DFT results

- ordered Na₀.₅Li₁.₅RuO₃ [C2/m]: r2SCAN meta-GGA nearest neighbours (Ru–O) 1.97 Å, nearest neighbours (Li–O) 1.99 Å, nearest neighbours (Na–O) 2.24 Å
- UPu4O10 [I4/m]: r2SCAN meta-GGA nearest neighbours (U–O) 2.31 Å, nearest neighbours (Pu–O) 2.33 Å
- C₁₇H₁₂N₂O₃ [Cc]: HSE06 hybrid DFT calculated band gap 2.98 eV
- Y4AuC2Bi [P-6m2]: HSE06 hybrid DFT calculated band gap 0.00 eV
- K2VCl4F2 [C2/m]: r²SCAN+U+rVV10 field gradient Vzz (F) 3.95 ×10²¹ V/m², field gradient's asymmetry (F) 0.00
- Mg3Ag3Au2 [Pmmm]: r2SCAN meta-GGA permittivity at 633 nm (ε1) -23, permittivity at 633 nm (ε2) 7.9
- C₁₇H₁₃Cl₂NO₄ [P1̄]: HSE06 hybrid DFT calculated band gap 3.41 eV
- CsRb₂AlBi₂ [Ibam]: r²SCAN shifted to the HSE06 gap + SOC refractive index at 589 nm (along a) 3.26, refractive index at 589 nm (along b) 2.84, refractive index at 589 nm (along c) 3.45
- K₆InS₄ [P6₃mc]: r²SCAN+rVV10 unscreened plasma energy of free electrons 1.15 eV, least unscreened plasma energy over polarisations 0.91 eV, lowest plasmon 0.68 eV, interband onset 0.85 eV, width of clear window above plasmon 0.17 eV, sunlight absorbed by an opaque piece 86 %
- HfBeB [P-6m2]: r2SCAN meta-GGA permittivity at 633 nm (ε1) -6.9, permittivity at 633 nm (ε2) 13
- HoPSe4 [P-1]: r²SCAN+rVV10 volume 26.7 Å³/atom
- ScZr₂N₂ [Immm]: r2SCAN meta-GGA shear modulus 98.7 GPa, Young's modulus 246 GPa, Poisson ratio 0.25, density 5.84 g/cm³, hydrostatic bulk modulus 160 GPa, universal anisotropy index 0.66
- Cs2PbCl4 [I4/mmm]: r²SCAN+rVV10 shifted to the HSE06 gap onset of direct absorption at 1 per μm 3.29 eV, calculated onset above band gap 0.00 eV, onset of direct absorption at 10 per μm 4.03 eV, direct absorption at 589 nm 0.00 per μm, efficiency of an ideal solar cell 0.5 μm thick by direct absorption 2.3 %
- Y₂AuO₂ [I4/mmm]: r2SCAN meta-GGA interband ε2 (3 eV) 2.9, interband ε2 (5 eV) 6.1
- CuC₂NH₂Br [P1̄]: r²SCAN+rVV10 field gradient Vzz (Cu) -5.43 ×10²¹ V/m², field gradient's asymmetry (Cu) 0.76, quadrupole coupling size (Cu) 28.9 MHz, highest NQR line (Cu) 15.8 MHz, field gradient Vzz (N) -7.33 ×10²¹ V/m², field gradient's asymmetry (N) 0.38
- Fr₂VSe₂S [C2/m]: r²SCAN+rVV10 mean Bader charge (Fr) 0.81 e, mean Bader charge (V) 1.43 e, mean Bader charge (Se) -1.01 e, mean Bader charge (S) -1.03 e
- AgBi₂TeS₃ [R3̄m]: r²SCAN+rVV10 mean Bader charge (Ag) 0.43 e, mean Bader charge (Bi) 1.23 e, mean Bader charge (Te) -0.33 e, mean Bader charge (S) -0.86 e
- Rb₃BaPu₂O₉ [Cm]: HSE06 hybrid DFT calculated least direct gap 2.48 eV
- RbKCdCl₄ [I4mm]: HSE06 hybrid DFT calculated band gap 4.62 eV
- ordered Ga₀.₂₅Al₁.₇₅O₃ [R3̄]: r2SCAN meta-GGA bulk over shear modulus 1.64, longitudinal sound speed 10.3 km/s, transverse sound speed 5.98 km/s, mean sound speed 6.64 km/s, Debye temperature 963 K, minimum lattice thermal conductivity 2.9 W/(m K)
- K₄TlF₅ [I4/m]: r2SCAN meta-GGA electrons per atom (filled shells, F 2p) 5.8, band centre from the valence band top (filled shells, F 2p) -2.29 eV
- Ba₃Sr₃Ag₂Zn [Amm2]: r2SCAN meta-GGA (remark: elastically unstable) elastic constant (C11) 24.4 GPa, elastic constant (C12) 11.5 GPa, elastic constant (C13) 14.2 GPa, elastic constant (C22) 19.0 GPa, elastic constant (C23) 13.7 GPa, elastic constant (C33) 27.1 GPa
- ThAuSi [P6̄m2]: r2SCAN meta-GGA reflectance (450 nm) 44 %, reflectance (550 nm) 46 %, reflectance (633 nm) 43 %, reflectance (650 nm) 43 %
- Sr6Zn5Al [Cmmm]: r2SCAN meta-GGA interband ε2 (3 eV) 4.0, interband ε2 (5 eV) 4.6